- alpha-titanium, biaxially strained by -0.8% in the (0001) plane: EAM (force field) energy relative to the unstrained structure 1.228 meV per atom, avg. in-plane stress (+ = tension) -1.592 GPa